First-principles data

Q: What does ωB97M-V//ωB97X-D3(BJ) give for the gas-phase dissociative electron attachment e⁻ + Zr(NH2)(NMe2)2 → Zr(NH2)(NMe2)⁻ + NMe2 (remark: not checked against measurements)?
A: The thermodynamic energy threshold E_thr at 0 K is 3.48 eV.

Q: What does PBE0-D3(BJ)//ωB97X-D3(BJ) give for dissociative electron attachment to gas-phase NiOCl yielding NiCl⁻ + O (remark: not checked against measurements; a ground state's spin is unsure)?
A: The thermodynamic energy threshold E_thr at 0 K is 2.07 eV.

Task: estimate the CCSD(T)//ωB97X-D3(BJ) result for the gas-phase dissociative ionization e⁻ + InH2(NHtBu) → InH(NHtBu) + H⁺ + 2 e⁻ (remark: not checked against measurements).
Answer: thermodynamic energy threshold E_thr at 0 K 16.66 eV

Task: estimate the CCSD(T)//ωB97X-D3(BJ) result for the gas-phase dissociative electron attachment e⁻ + AlFCl2 → AlFCl⁻ + Cl (remark: not checked against measurements).
Answer: thermodynamic energy threshold E_thr at 0 K 2.78 eV

Task: estimate the B2GP-PLYP-D3(BJ)//ωB97X-D3(BJ) result for dissociative electron capture by gaseous SiCl₂(NH₃) to form the SiCl₂⁻ anion and neutral NH₃ (remark: not checked against measurements).
Answer: thermodynamic energy threshold E_thr at 0 K -0.31 eV

Q: What does ωB97M-V//ωB97X-D3(BJ) give for the gas-phase dissociative electron attachment e⁻ + MoO2(NEt2) → MoO2⁻ + NEt2 (remark: not checked against measurements)?
A: The thermodynamic energy threshold E_thr at 0 K is 1.73 eV.

Task: estimate the CCSD(T)//ωB97X-D3(BJ) result for the gas-phase dissociative electron attachment e⁻ + Ru(NH2)3 → Ru(NH2)2⁻ + NH2 (remark: not checked against measurements; a structure keeps a stray imaginary mode).
Answer: thermodynamic energy threshold E_thr at 0 K 2.02 eV

Task: estimate the PBE0-D3(BJ)//ωB97X-D3(BJ) result for the gas-phase dissociative electron attachment e⁻ + IrMeCl2 → IrMeCl⁻ (rearranged) + Cl (remark: not checked against measurements; a ground state's spin is unsure).
Answer: thermodynamic energy threshold E_thr at 0 K 1.42 eV

Q: What does ωB97M-V//ωB97X-D3(BJ) give for the gas-phase dissociative ionization e⁻ + GaMe(OMe)2 → GaMe(OMe) + OCH3⁺ (rearranged) + 2 e⁻ (remark: not checked against measurements)?
A: The thermodynamic energy threshold E_thr at 0 K is 10.98 eV.

Q: What does CCSD(T)//ωB97X-D3(BJ) give for the gas-phase dissociative electron attachment e⁻ + ScEtCl2 → ScCl2⁻ + C2H5 (remark: not checked against measurements; spin-contaminated)?
A: The thermodynamic energy threshold E_thr at 0 K is 1.48 eV.

Q: What does B2GP-PLYP-D3(BJ)//ωB97X-D3(BJ) give for the gas-phase electron-impact dissociative ionization e + HfF₄(AsH₃) → HfF₄⁺ + AsH₃ + 2e (remark: not checked against measurements)?
A: The thermodynamic energy threshold E_thr at 0 K is 14.68 eV.

Task: estimate the r2SCAN-D4//ωB97X-D3(BJ) result for the gas-phase ion-pair formation e⁻ + GaCl2I → GaClI⁺ + Cl⁻ + e⁻ (remark: not checked against measurements).
Answer: thermodynamic energy threshold E_thr at 0 K 8.27 eV